Calculated properties

bare Ir(111), surface Ir atom (bonded to 9 Ir, and to Si of the adsorbate; level with the adsorbate-free surface's top heavy atom) beside intact adsorbed SiCl4, coverage 0.98 per nm² | r²SCAN+rVV10 (remark: at best metastable, as a reacted form is lower) | length of the shortest iridium–iridium bond 2.71 Å | length of the longest iridium–iridium bond 2.76 Å | distance from surface Ir to the bonded Si atom of the adsorbate 2.33 Å